Calculations on a Li-for-W substitution in tungsten diarsenide (C2/m, monoclinic) (1 in every 12 substituted) with r2SCAN yield a substitution energy of -0.54 eV.
Calculations on BiSnIn2Au2 (Cm, monoclinic) with HSEsol yield a theoretical E_gap of 0.00 eV.
Calculations on Zn4SnSi3P8 (C2) with r2SCAN yield a hole effective mass (harmonic mean over directions) of 0.334 m_0 and a mixing energy relative to ZnSnP2 and ZnSiP2 in the I-42d structure of 14.78 meV/atom.
Calculations on a Mo-for-Nb substitution in Nb2HfC3 (P-3m1, trigonal) (1 in every 8 substituted) with r2SCAN+SOC yield a substitution energy of 1.54 eV.
With PBEsol, we obtain for an Y-for-Hf substitution in Ru7Hf4Ge6 (Im-3m, cubic) (1 in every 8 substituted) a near-Fermi-level density of states (DOS, window half-width ≈ 0.4 eV) of 0.579 states/eV per atom.
Calculations on the (11-20) surface of ZrHgS2 (R-3m) (5.4 Å film) with HSE06 yield a γ_surf of 0.63 J/m².
Calculations on the (110) surface of La2AgP2O (C2/m) (8.0 Å film) with HISS+SOC yield a theoretical minimum vertical band gap of 1.470 eV.
Calculations on a (010) surface slab of Pt2MoSi2Ge (approximately 9 Å thick, indexed in the unit cell of the ordered structure) with MS-PBEl yield an electron work function of 4.05 eV.
Calculations on Se substituting for Ge in rutile GeO2 (P42/mnm) (1 in 16) with r2SCAN+D3(BJ) yield a substitution energy of 5.45 eV.
With PBEsol, we obtain for the (10-10) surface of GdAuSn (P63mc) (4.0 Å film) an electron work function of 4.32 eV.
Calculations on a Tl-for-In substitution in SnInZr2 (P4/mmm, tetragonal) (1 in every 8 substituted) with r2SCAN yield an a-axis length of 4.496 Å, a c of 4.374 Å, an average distance from the dopant site to its 12 nearest neighbors of 3.162 Å and a relative change in mean atomic volume of 0.246 %.
Calculations on an Ir-for-Os substitution in OsHCl6 (C2/m, monoclinic) (1 in every 4 substituted) with r2SCAN+rVV10 yield an a-axis length of 6.147 Å, a unit cell dimension b of 10.43 Å, a c of 6.017 Å, an average distance from the dopant site to its 6 nearest neighbors of 2.306 Å and a relative change in mean atomic volume of -0.928 %.
With r2SCAN+rVV10, we obtain for an In-for-Au substitution in BiAuLa (P6_3/mmc, hexagonal) (1 in every 12 substituted) a substitution energy of 1.43 eV.
Calculations on a Ge-for-Ga substitution in AlGaInSb3 (P2, monoclinic) (1 in every 4 substituted) with r2SCAN yield a theoretical occupied-unoccupied gap of 0.000 eV.
Calculations on Hg2SeTe (110) (Pmn2_1, orthorhombic) (12.0 Å slab) with TASK yield a theoretical E_gap of 1.83 eV.
With HSE03, we obtain for InCuSTe (010) (Cc, monoclinic) (8.2 Å slab) (remark: doubtful: it includes the strain energy of another functional's geometry) a γ_surf of 0.34 J/m².
Calculations on the (100) surface of Nb8Sn (I4/mmm) (9.8 Å film) with r2SCAN+SOC yield an electron work function of 3.82 eV.
Calculations on CoZr2S4 (Cm, monoclinic) with r2SCAN+rVV10 yield a near-Fermi-level density of states (DOS, window half-width ≈ 0.4 eV) of 0.290 states/eV per atom, a spin polarisation of the electronic states near the Fermi level of -72.17 % and a max. atomic spin moment ms of 1.293 Bohr magnetons.
With PBEsol, we obtain for In2BPAs2 (Imm2) a volume per atom of 21.7 Å³/atom.
Calculations on CdPdGd (P-62m, hexagonal) with PBEsol yield an E_f of -0.69 eV/atom.
With HSE12s+SOC, we obtain for Hg2NaRbBr6 (11-20) (R-3, rhombohedral) (14.2 Å slab) (remark: doubtful: the cells may differ in a second way, such as a distortion that only some of them made, so their differences needn't come from the stated change) a theoretical E_gap of 3.62 eV.
Calculations on neutral O in an interstitial position in Cd6Se5Te (Pmm2, orthorhombic) (vs. pure elements, 24 atoms/cell) with HSE06 (remark: doubtful: it includes the strain energy of another functional's geometry) yield a defect formation energy of 0.24 eV.
With MACE-MPA-0 (machine-learned potential), we obtain for Sn3SrBaO8 (Cm, monoclinic) a polycrystalline shear modulus in the Voigt-Reuss-Hill approximation of 37.28 GPa, an E_Hill of 99.08 GPa, a Γ-point frequency of the computational cell's topmost phonon branch of 573.8 1/cm, a mixing energy relative to Ba2Sn3O8 and Sr2Sn3O8 in the C2/m structure of 8.223 meV/atom, a Poisson's ratio νH in the Hill approximation of 0.329 and an aggregate compressional wave velocity VP of 5.099 km/s.
With HISS, we obtain for potassium tribromide (11-20) (R-3m, rhombohedral) (10.6 Å slab) (remark: doubtful: it includes the strain energy of another functional's geometry) a γ_surf of 0.08 J/m².